{"formula": "α-CuInSe2", "xc": "PBEsol", "lattice parameter a [Å]": 5.767, "c lattice constant [Å]": 11.61, "crystal density [g/cm3]": 5.786, "average nearest-neighbor distance [Å]": 2.452, "min. Cu–1NN distance [Å]": 2.396, "maximum distance from Cu to its first-shell neighbors [Å]": 2.396, "expt.": "a = 5.8, c = 11.5 Å (chalcopyrite), density 5.77 g/cm³ (chalcopyrite)"}
{"formula": "Y2Mn12As7", "sg": "No. 147", "xc": "PBE", "lattice parameter a [Å]": 9.921, "c lattice constant [Å]": 3.665}
{"formula": "eta2-AlCu", "case": "+0.8% uniaxial strain along [100]", "xc": "PBEsol", "lattice parameter a [Å]": 12.07, "lattice parameter b [Å]": 4.068, "c lattice constant [Å]": 6.864, "crystal density [g/cm3]": 5.457, "average nearest-neighbor distance [Å]": 2.453, "min. Cu–1NN distance [Å]": 2.390, "expt.": "unstrained AlCu (η, C2/m): density 5.31 g/cm³"}
{"formula": "Ta3Mo2VC6", "sg": "Pm", "case": "-3% biaxial strain in the (100) plane", "xc": "PBE", "lattice parameter a [Å]": 5.556, "lattice parameter b [Å]": 3.014, "c lattice constant [Å]": 7.359, "crystal density [g/cm3]": 11.56, "average nearest-neighbor distance [Å]": 2.121, "min. C–1NN distance [Å]": 2.044}